{"formula": "ScNi4In", "sg": "F-43m, #216", "case": "element: Ni", "xc": "r2SCAN, with a core hole", "average Ni 2p3/2 binding energy (core-hole method) [eV]": 852.32, "range of Ni 2p3/2 core-level binding energies across sites [eV]": 0.00}